Computed values

compound; space group; method; remark; result
HgK2Br2Cl2; C2/m, no. 12; DFT (r2SCAN); doubtful; directional harmonic mean hole mass ⟨1/mh*⟩⁻¹ 1.448 m₀
CdAg2GeSeS3; Cm, no. 8; DFT (r2SCAN); doubtful; directional harmonic mean hole mass ⟨1/mh*⟩⁻¹ 0.368 m₀
HgGeF6; R-3, no. 148; DFT (r2SCAN); -; "directional harmonic mean hole mass ⟨1/mh*⟩⁻¹ 3.211 m₀; Voigt–Reuss–Hill shear modulus 13.32 GPa; VRH-averaged elastic modulus E 35.01 GPa; elastic stiffness constant C11 48.56 GPa; elastic stiffness constant C12 13.63 GPa"
HgCdMg2S2Se2; Pmm2, no. 25; mBEEF; doubtful; directional harmonic mean hole mass ⟨1/mh*⟩⁻¹ 0.489 m₀
CrAlCl6; R-3; DFT (r2SCAN); doubtful; directional harmonic mean hole mass ⟨1/mh*⟩⁻¹ 3.860 m₀
CdK2Cs2P2; R-3m, no. 166; optB88-vdW; -; directional harmonic mean hole mass ⟨1/mh*⟩⁻¹ 1.327 m₀
YSbS3; P21/m; AK13; -; directional harmonic mean hole mass ⟨1/mh*⟩⁻¹ 0.877 m₀
Rh2Zr2AsP; P-4m2, no. 115; HLE16; -; directional harmonic mean hole mass ⟨1/mh*⟩⁻¹ 0.357 m₀
Al5In2P3As4; R3m, no. 160; r2SCAN+D3(BJ); -; directional harmonic mean hole mass ⟨1/mh*⟩⁻¹ 0.289 m₀
RuZrBr6; P31m, no. 157; TM; doubtful; directional harmonic mean hole mass ⟨1/mh*⟩⁻¹ 7.416 m₀
CsCuCdS2; Cmme; AK13; -; directional harmonic mean hole mass ⟨1/mh*⟩⁻¹ 2.129 m₀
TlGaF4; P4/mmm; DFT-PBEsol; -; "directional harmonic mean hole mass ⟨1/mh*⟩⁻¹ 1.246 m₀; elastic stiffness constant C11 187.6 GPa; elastic stiffness constant C12 20.43 GPa; elastic stiffness constant C13 24.14 GPa; elastic stiffness constant C33 90.01 GPa; elastic stiffness constant C44 -3.49 GPa"
Zn5S3SeTe; R3m, no. 160; optPBE-vdW; doubtful: the gap is so narrow that the bands may be inverted; directional harmonic mean hole mass ⟨1/mh*⟩⁻¹ 0.266 m₀
In3AlAsSb3; Cm, no. 8; hybrid DFT (HSE06); -; "directional harmonic mean hole mass ⟨1/mh*⟩⁻¹ 0.100 m₀; alloy formation enthalpy from the I-42m parent compounds In4AsSb3 and Al4AsSb3 3.123 meV/atom"
Ba2InBiO6; R-3; DFT (r2SCAN); -; directional harmonic mean hole mass ⟨1/mh*⟩⁻¹ 1.808 m₀
Au2GaAlO4; Pmma; r2SCAN+D3(BJ)-ATM; -; directional harmonic mean hole mass ⟨1/mh*⟩⁻¹ 0.647 m₀
FeLaF6; Fm-3m, no. 225; DFT-PBEsol; doubtful; directional harmonic mean hole mass ⟨1/mh*⟩⁻¹ 1.377 m₀
Zn2GeSiSbAs3; P1; DFT (r2SCAN); -; "directional harmonic mean hole mass ⟨1/mh*⟩⁻¹ 0.128 m₀; highest Γ-point phonon frequency of the simulation cell 376.1 1/cm; alloy formation enthalpy from the I-4 parent compounds Zn2GeSiAs4 and Zn2GeSiSb4 19.12 meV/atom"
YLaO2BrI; Imm2, no. 44; SCAN+rVV10; -; "directional harmonic mean hole mass ⟨1/mh*⟩⁻¹ 0.860 m₀; alloy formation enthalpy from the P4mm parent compounds Y2O2BrI and La2O2BrI 13.68 meV/atom"
MgHgBeSe3; Imm2, no. 44; DFT (r2SCAN); -; directional harmonic mean hole mass ⟨1/mh*⟩⁻¹ 0.360 m₀
SrGeF6; R-3m; TASK; -; directional harmonic mean hole mass ⟨1/mh*⟩⁻¹ 2.947 m₀
InBN2; P-4m2, no. 115; DFT-PBEsol; -; "directional harmonic mean hole mass ⟨1/mh*⟩⁻¹ 0.294 m₀; Voigt–Reuss–Hill shear modulus 114.5 GPa; VRH-averaged elastic modulus E 292.6 GPa; elastic stiffness constant C11 399.8 GPa; elastic stiffness constant C12 73.44 GPa"
VCu2AuSe4; P-42m, no. 111; r2SCAN+SOC; -; directional harmonic mean hole mass ⟨1/mh*⟩⁻¹ 0.520 m₀
Ga2GeTe; I-42d, no. 122; GLLB-SC; -; directional harmonic mean hole mass ⟨1/mh*⟩⁻¹ 0.085 m₀
HfZnN2; I-42d, no. 122; DFT (LDA); doubtful; directional harmonic mean hole mass ⟨1/mh*⟩⁻¹ 1.418 m₀
chalcopyrite ZnGeN2; -; WC; -; directional harmonic mean hole mass ⟨1/mh*⟩⁻¹ 0.402 m₀
Ca2SrSe3; P-3m1, no. 164; DFT (r2SCAN); -; "directional harmonic mean hole mass ⟨1/mh*⟩⁻¹ 0.441 m₀; Voigt–Reuss–Hill shear modulus 33.52 GPa; VRH-averaged elastic modulus E 82.02 GPa; elastic stiffness constant C11 91.26 GPa; elastic stiffness constant C12 25.24 GPa"
CdCaSrAsP; Cmc21, no. 36; vdW-DF-cx; -; directional harmonic mean hole mass ⟨1/mh*⟩⁻¹ 0.209 m₀
Ca4AsTe2Cl; I4/mmm, no. 139; DFT-PBEsol; -; "directional harmonic mean hole mass ⟨1/mh*⟩⁻¹ 0.591 m₀; Voigt–Reuss–Hill shear modulus 23.66 GPa; VRH-averaged elastic modulus E 58.75 GPa; elastic stiffness constant C11 96.91 GPa; elastic stiffness constant C12 15.95 GPa"
Ga5InTe3Se3; Cm, no. 8; HLE17; -; directional harmonic mean hole mass ⟨1/mh*⟩⁻¹ 0.501 m₀
AlGaCaTe4; P4/nbm, no. 125; DFT (r2SCAN); -; directional harmonic mean hole mass ⟨1/mh*⟩⁻¹ 0.503 m₀
ordered Mg0.8Cd0.2S; R3m, no. 160; TM; -; directional harmonic mean hole mass ⟨1/mh*⟩⁻¹ 0.654 m₀